First-principles data

La4Zr4Bi3Pb [I4mm]
functional: HSE06
formation energy: -0.70 eV/atom

Li2HfO3 [Cmmm]
functional: optB86b-vdW
formation energy: -3.02 eV/atom
experiment: Li2HfO3 (monoclinic, C2/c): formation enthalpy -1774 kJ/mol, or -3.0644 eV/atom (298 K)